{"formula": "α-diiron trioxide", "sg": "R-3c, rhombohedral", "xc": "r²SCAN", "crystal density [g/cm³]": 5.13, "atomisation energy per atom [eV/atom]": 5.10, "expt.": "density 5.2 g/cm³ (haematite), cohesive energy 4.9479 eV per atom (hexagonal, 0 K)"}
{"formula": "tetragonal calcium dichloride", "xc": "PBE", "crystal density [g/cm³]": 2.11, "energy above the convex hull of competing phases [meV atom⁻¹]": -241, "atomisation energy per atom [eV/atom]": 4.04, "expt.": "CaCl2 (Pnnm): density 2.15 g/cm³ (given as specific gravity), cohesive energy 1217.4 kJ/mol, or 4.2058 eV per atom (298.15 K, enthalpy of atomisation at 298 K)"}
{"formula": "Bi2PtO2Br4", "sg": "C2/m", "xc": "r2SCAN+rVV10", "crystal density [g/cm³]": 7.76, "atomisation energy per atom [eV/atom]": 3.46}
{"formula": "SiO2 (silicon(IV) oxide)", "sg": "Ima2, orthorhombic", "xc": "r²SCAN", "crystal density [g/cm³]": 1.86, "atomisation energy per atom [eV/atom]": 6.45, "expt.": "SiO2 (amorphous, fused quartz glass): density 2.2 g/cm³ (293 K); SiO2 (quartz, P3121): cohesive energy 446 kcal/mol (298 K)"}
{"formula": "AgCrS4Sb", "sg": "Imma, orthorhombic", "xc": "r²SCAN", "crystal density [g/cm³]": 4.65, "energy above the convex hull of competing phases [meV atom⁻¹]": -6, "atomisation energy per atom [eV/atom]": 3.50, "electronic density of states at the Fermi level N(E_F) [per eV per atom]": 0.11}
{"formula": "Be8Cu4Pd3", "sg": "I4/mmm, tetragonal", "xc": "r²SCAN", "crystal density [g/cm³]": 7.03, "energy above the convex hull of competing phases [meV atom⁻¹]": 41, "atomisation energy per atom [eV/atom]": 4.15, "electronic density of states at the Fermi level N(E_F) [per eV per atom]": 0.31}
{"formula": "Pb2Rh3Sr2", "sg": "R-3m, rhombohedral", "xc": "r²SCAN", "crystal density [g/cm³]": 9.40, "atomisation energy per atom [eV/atom]": 3.71, "electronic density of states at the Fermi level N(E_F) [per eV per atom]": 0.52}
{"formula": "B10Ca3Mn2", "sg": "P2/m, monoclinic", "xc": "r²SCAN", "crystal density [g/cm³]": 3.62, "energy above the convex hull of competing phases [meV atom⁻¹]": 134, "atomisation energy per atom [eV/atom]": 5.28, "electronic density of states at the Fermi level N(E_F) [per eV per atom]": 0.24}